Computed values

Calculations on a shorted capacitor of polar (Pca21) Hf0.5Zr0.5O2 (001) on Ti-ended TiN(111) and under Ir(111) (8 cation planes thick, ordered alloy, rock-salt TiN and fcc Ir strained to fit the film, abrupt single-domain model, polarization counted from cubic fluorite, polarized away from the top interface) with TASK on r2SCAN+rVV10 geometries (remark: the same calculation in HSE06 missed its lab check; the top electrode is strained by up to 6.9%; the film became distorted at an interface) yield an electron barrier Φ$_e$ at the interface with negative bound polarization charge of 2.46 eV, an electron SBH at the interface on the head side of the polarization vector of 0.64 eV, a φ$_{Bp}$ at the interface where P points from the electrode into the film of 2.83 eV and a Φ$_p$ (P pointing toward the interface) of 4.64 eV.
With r2SCAN on r2SCAN+rVV10 geometries, we obtain for an O atom (in C4H12NO3Si; bonded to O and Si) of the adsorbed product of the step O-SiH2(NHtBu)* + O3 → O-SiH(NHtBu)(OOOH)* (earlier: SiH2(NHtBu)2 binds at O-H and loses NHtBu as tBuNH2) on α-cristobalite SiO$_2$ (101) with silanol number α$_{OH}$ = 4.9 nm⁻² (single silanols) (coverage 0.61 per nm²) (remark: the product may have lower forms) a net Bader charge of the oxygen atom in the ground state of -0.81 e.